Simulation summary

Compound	System	Theory	Remark	Result
surface-hydroxylated (-111)-oriented monoclinic HfO2 carrying 2.3 terminally bound and 2.3 bridged OH per nm²	HfCl4 adsorbed on a full inhibitor layer of butanethiol (bound by BuSH + OH* → C4H9S* + H2O; 3.8 per nm²), 1.31 nm² of surface per supercell	transition-state theory on rev-vdW-DF2//r²SCAN+rVV10	not checked against measurements; it binds more strongly between the inhibitors; rates may be too high at low temperature; with estimated vibrations	Arrhenius parameter Ea of molecular desorption at 250 °C 0.73 eV; log10[k_des,mol (s⁻¹)] at 150 °C 9.7; log10[k_des,mol (s⁻¹)] at 250 °C 11.4; log10[k_des,mol (s⁻¹)] at 350 °C 12.5
amorphous SiO2 with 4.1×10¹⁴ OH/cm²	reaction AlHMe2 → AlC2H6* + H* (AlHMe2 = hydridodimethylaluminium) at a full inhibitor layer of (dimethylamino)trimethylsilane (bound by SiMe3(NMe2) + H* → SiC3H9* + C2H7N; 2.8 per nm²), less one molecule per cell,, 1.45 nm² surface unit cell, gas-phase pressure of 10 Pa	transition-state theory on ωB97M-V//r²SCAN+rVV10	not checked against measurements; one patch of a glass that a learned potential made; the slab has a lower form; with estimated vibrations	log10(k/s⁻¹) from the adsorbed state at 250 °C 4.9
W(110) with a (2×1) overlayer of 0.5 ML O in threefold hollow sites	tetrakis(dimethylamido)hafnium adsorbed on a full inhibitor layer of (dimethylamino)trimethylsilane (bound by SiMe3(NMe2) → SiC3H9* + C2H6N*; 1.2 per nm²), 1.70 nm² of surface per supercell	r²SCAN+rVV10	-	closest approach of the molecule's Hf to any inhibitor H atom 3.11 Å; height of the precursor's Hf relative to the undisturbed layer's topmost non-H atom 2.4 Å; net Bader charge of the adsorbed molecule 0.01 e
bare TiN(100)	reaction C2H3O2* + H2 → AcOH + H* at a full inhibitor layer of acetic acid (bound by AcOH → C2H3O2* + ½ H2; 5.6 per nm²), 1.78 nm² cell	rev-vdW-DF2//r²SCAN+rVV10	r2SCAN+rVV10 missed its lab check on layers' densities and losses; a lower path may exist; the saddle may be that of another motion; the top comes before the co-reactant splits	barrier height measured from the adsorbed state 1.23 eV; transition-state energy referenced to the reactants at infinite separation 1.13 eV
clean Ru(0001) surface	reaction HfCp2Me2 → C12H15Hf* + H* (by C-H scission; HfCp2Me2 = bis(cyclopentadienyl)dimethylhafnium) at a full inhibitor layer of bis(dimethylamino)dimethylsilane (bound by SiMe2(NMe2)2 → SiC6H17N2* + ½ H2; 1.9 per nm²), 1.57 nm² surface unit cell, gas-phase pressure of 10 Pa	transition-state theory on optB88-vdW//r²SCAN+rVV10	not checked against measurements; an unconfirmed saddle; the inhibitors move aside, over an unknown barrier; with estimated vibrations	Arrhenius activation energy of the surface reaction starting from the adsorbed state at 250 °C 1.62 eV; log10(k/s⁻¹) from the adsorbed state at 250 °C -5.0; log10(k_rev/s⁻¹) at 250 °C 4.5; log10 γ (γ = reaction probability per collision) at 250 °C -16.1